Simulation summary

Q: What does r2SCAN+rVV10 give for a surface N atom (bonded to 2 H and Si, and to Al of the adsorbate; donating an H bond to N; 0.4 Å below the adsorbate-free surface's top heavy atom) beside the adsorbed product of the step N-H* + AlCl3 → N-AlCl2* + HCl on α-cristobalite SiO2(101) with 4.9 NH2 per nm² (coverage 0.61 per nm²) (remark: one of several forms of this termination; the surface is metastable, as it has a lower form; the product may have lower forms)?
A: The shortest bond length N-H is 1.02 Å, the longest bond length N-H is 1.04 Å, the bond length N-Si is 1.80 Å, the bond length N-Al (to the adsorbate) is 1.99 Å and the hydrogen-bond length from H to its acceptor (donated to N) is 2.15 Å.